DFT results

TM gives AlC2V (P3m1, trigonal) a volume of 10.8 Å³ per atom.